DFT results

Calculations on the reaction O-SiH3* + tBuOH → O-SiH2(OtBu)* + H2 (co-reactant's ligand exchange; following O-H* + SiH3(NiPr2) → O-SiH3* + HNiPr2; the grafted Si is bonded to one O of the surface) on α-cristobalite SiO₂(101) with a single-silanol density of 4.9 nm⁻² (A_cell = 1.63 nm²) with r2SCAN+rVV10 yield a Si-O distance at the transition state (a bond that the reaction forms) of 1.77 Å, a H-O distance at the transition state (a bond that the reaction forms) of 1.41 Å, a H-H distance at the transition state (a bond that the reaction forms) of 1.06 Å, a O-H distance at the transition state (a bond that the reaction breaks, shorter of two) of 1.06 Å, a O-H distance at the transition state (a bond that the reaction breaks, longer of two) of 1.16 Å and a Si-H distance at the transition state (a bond that the reaction breaks) of 1.82 Å.